Simulation summary

1. SrCrVO5 in C2/c: r²SCAN+U net spin moment 0.0 μB/atom
2. monoclinic rhodium bismuth arsenide RhBiAs in P21/c: DFT-r2SCAN n(As 4s) per atom summed over filled states 1.7, DOS-weighted average of E − EF over occupied As 4s states -11.28 eV, n(As 4p) per atom summed over filled states 3.4, DOS-weighted average of E − EF over occupied As 4p states -3.58 eV
3. tetragonal (NH4)2VO(P2O7) in P4bm: r²SCAN+U+rVV10 volume 9 Å3/atom
4. orthorhombic Sc-Mg-Pd compound ScMg2Pd3 in Cmmm: DFT-r2SCAN Sc 3d projected DOS at the Fermi level (states/eV per Sc atom) 0.62, Pd 4d projected DOS at the Fermi level (states/eV per Pd atom) 0.19
5. orthorhombic titanium gold nitride Ti3AuN in Cmcm: DFT-r2SCAN R(450 nm) 49 %, R(550 nm) 54 %, R(633 nm) 57 %, R(650 nm) 57 %
6. orthorhombic iron nickel silicide Fe4Ni3Si in Immm: DFT-r2SCAN Si atomic magnetic moment μ(Si) -0.05 μB
7. triclinic C15H17N3O in P-1: r²SCAN+rVV10 calculated band-gap energy 2.8 eV
8. γ-ZrNiH3: DFT-r2SCAN volume 8 Å3/atom